RPBE on rescaled r2SCAN geometries gives a free-standing 0.42 nm diameter [111] nanowire of cubic AlMo3 in Pm-3n, #223 (8 atoms per unit cell, composition Al2Mo6, T = 300 K, transport along the wire axis) (remark: not checked against measurements; partly reconstructed from the ideal cut; gapped, so only thermal carriers conduct and the value is very unsure) a Sharvin conductance of 0.253 G₀, a ballistic conductance per unit area of 0.136 ×10¹⁵ S/m², a per-area ballistic conductance ratio (G/A)/(G/A)_bulk of 0.271, a fraction of bulk conductivity at the same constant scattering time of 0.121 and a G↑/(G↑ + G↓) in the ballistic limit (↑ = majority spin) of 25 %. DFT (r2SCAN) gives a free-standing 0.82 nm diameter [10-10] nanowire of Ta2N in P-3m1 (21 atoms per repeat, as Ta14N7, 300 K, current along the wire) (remark: not checked against measurements; magnetic here, unlike the bulk, perhaps spuriously; another spin state competes) a Sharvin conductance of 1.24 G₀, a ballistic conductance per unit area of 0.183 ×10¹⁵ S/m², a per-area ballistic conductance ratio (G/A)/(G/A)_bulk of 0.259, a fraction of bulk conductivity at the same constant scattering time of 0.0781 and a G↑/(G↑ + G↓) in the ballistic limit (↑ = majority spin) of 99 %.